At the HSE06 on r2SCAN+rVV10 geometries level, the 180° ferroelectric domain wall parallel to (010) in the polar orthorhombic (Pca2_1) phase of ZrO2 (with the tetragonal pattern kept and the polar layers in register, under +1% biaxial strain normal to the polar axis) (remark: not checked against measurements) shows a wall energy of 240.9 mJ/m² and an energy barrier for collective wall migration by one step (O remains in its cation tetrahedron) of 19.3 mJ/m².
According to r2SCAN+rVV10, the (011)-oriented head-to-tail 90° domain wall in the Pca21 phase of HfO2 (a twin that exchanges b and c, by the operation (a,c,-b)) (remark: not checked against measurements) has a wall energy of 638.1 mJ/m², an energy barrier for collective wall migration by one step (O remains in its cation tetrahedron) of 141.0 mJ/m², a field that eliminates the Peierls barrier for rigid wall motion at 0 K, with oxygen retained in its cation tetrahedron of 15 MV/cm, a polarization change across the domain wall, O staying in its cation tetrahedron of 76.6 μC/cm² and a normal expansion at the domain wall, δ_⊥ of 6 pm.
At the HSE06 on r2SCAN+rVV10 geometries level, the 180° wall between polar domains on the (21-30) plane of wurtzite GaN (IDB* inversion domain boundary, kinks every 2½ unit cells, wall step by motion of these kinks, biaxial strain of -4% normal to the c axis) (remark: not checked against measurements) shows a wall energy of 441.4 mJ/m² and an E_a for one-step motion of the whole domain wall, per unit area of 293.1 mJ/m².
According to DFT-r2SCAN, the 180° wall between polar domains on the (21-30) plane of wurtzite SiC (IDB* inversion domain boundary, kinks every 2½ unit cells, wall step by motion of these kinks, biaxial strain of +2% normal to the c axis) (remark: not checked against measurements) has a wall energy of 471.6 mJ/m², an E_a for one-step motion of the whole domain wall, per unit area of 352.1 mJ/m² and a polarization jump across the domain wall of 366.5 μC/cm².
At the LDA on r2SCAN+rVV10 geometries level, the 180° ferroelectric domain wall parallel to (010) in the polar orthorhombic (Pca2_1) phase of Hf0.750Ce0.250O2 (tetragonal component switched, polar layers matched across the boundary, locally orthorhombic Pbca, one sample of random alloy disorder on 168 sites) (remark: not checked against measurements) shows a wall energy of -15 mJ/m² and a mean barrier for the wall to move one step, held flat (with oxygen crossing the cation plane) of 377 mJ/m².
At the LDA on r2SCAN+rVV10 geometries level, the 180° wall between polar domains on the (10-10) plane of wurtzite Al0.926Sc0.037B0.037N (IDB* boundary (zigzag), random-alloy model with 216 sites, one configuration only) (remark: not checked against measurements) shows a wall energy of 249 mJ/m² and a mean energy barrier for one-step propagation of a planar domain wall of 504 mJ/m².
According to HSE06 on r2SCAN+rVV10 geometries, the 180° wall between polar domains on the (31-40) plane of wurtzite AlN (IDB* inversion domain boundary, kinks every 3½ unit cells, wall step by motion of these kinks, biaxial strain of +2% normal to the c axis) (remark: not checked against measurements) has a wall energy of 249.6 mJ/m² and an E_a for one-step motion of the whole domain wall, per unit area of 117.5 mJ/m².
At the PBEsol on r2SCAN+rVV10 geometries level, the 180° domain wall on (010) in polar orthorhombic (Pca21) Hf0.929Y0.036Nb0.036O2 (with the tetragonal pattern reversed and the polar layers in register, which is locally Pbca, one random arrangement of 168 sites) (remark: not checked against measurements) shows a wall energy of -40 mJ/m².